Within r²SCAN, tetragonal bilayer strontium ruthenate (-2.4% equibiaxial strain in (001), other strain components zero) is found to have a net magnetic moment of 0.3 μB per atom.

CrZn3Se4 in P-43m (spins alternating (110) planes) was studied in HSE, where its net magnetic moment equals 0.0 μB per atom.

Within HSE, cubic cobalt(II) oxide in Fm-3m (-0.8% (110) biaxial strain) (remark: not the ground state) is found to have a net magnetic moment of 1.5 μB per atom.

Within DFT-LDA, tetragonal NiPd2Fe intermetallic in P4/mmm (-1% (001) biaxial strain) is found to have a net magnetic moment of 1.1 μB per atom.

hexagonal titanium cobalt germanide (TiCoGe) in P-62m (P = 10 GPa) was studied in GGA-PBEsol, where its net magnetic moment equals 0.0 μB per atom.

Within GGA-PBEsol, tetragonal Ca2FeO3Cl in P4/nmm (+2% (001) biaxial strain) is found to have a net magnetic moment of 0.6 μB per atom.

Within GGA-PBEsol, rhombohedral sodium terbium selenide (NaTbSe2) in R-3m (-3% (11-20) biaxial strain) is found to have a net magnetic moment of 1.5 μB per atom.

trigonal AgCo4Ni3 intermetallic in P3m1 (-2.25% equibiaxial strain in (0001), other strain components zero) was studied in HSE (remark: doubtful: the run may have ended in a false, metastable or unconverged electronic or spin state), where its net magnetic moment equals 1.3 μB per atom.